DFT results

r2SCAN meta-GGA run on WC [P-6m2], WC-type structure, in biaxial tension in (11-20), equal strains in the plane, free along its normal (remark: past the first instability in r2SCAN) finished: average in-plane true stress at 12% biaxial strain = 66.9 GPa, average in-plane true stress at 14% biaxial strain = 69.0 GPa, average in-plane true stress at 16% biaxial strain = 68.2 GPa, average in-plane true stress at 18% biaxial strain = 50.9 GPa